When tetragonal PmZnSbO (P4/nmm, no. 129) is calculated with DFT-r2SCAN, the energy of formation is -1.87 eV/atom.
We ran DFT-r2SCAN on triclinic Cs$_{3}$CuCl$_{2}$F$_{3}$ (P$\bar{1}$, no. 2) and found that its energy of formation is -2.27 eV/atom.
We ran DFT-r2SCAN on orthorhombic SrTcO$_{3}$ and found that its energy of formation is -2.43 eV/atom.
We ran DFT-r2SCAN on LiGaTeO5 (P-1) and found that its energy of formation is -1.60 eV/atom.
Experimentally, BaTe (Fm-3m) has a formation enthalpy of -269.6 kJ/mol. We ran HSEsol on rock-salt BaTe (Fm-3m) and found that its energy of formation is -2.05 eV/atom.
We ran r2SCAN+rVV10 on trigonal GaSeI (P3m1, no. 156) and found that its energy of formation is -0.59 eV/atom.
We ran DFT-r2SCAN on orthorhombic RbCoO$_{2}$ (Cmcm, no. 63) and found that its energy of formation is -1.43 eV/atom.
We ran DFT-r2SCAN on cubic RbNiMoF$_{6}$ (F$\bar{4}$3m, no. 216) and found that its energy of formation is -2.58 eV/atom.